Li4Fe3CoO8 [R-3m] by PBEsol (remark: doubtful) → density of electronic states g(E) within roughly 0.4 eV on either side of the Fermi level 0.491 states/eV per atom